Calculated properties

compound, space group, system, theory, remark, formation enthalpy [eV/atom]
SnPbPt2S3Se5, -, sheet, GGA-PBEsol, doubtful: it includes the strain energy of another functional's geometry, -0.30
Li2SnGeN2O2, #7, -, MACE-MPA-0 (machine-learned potential), -, -1.12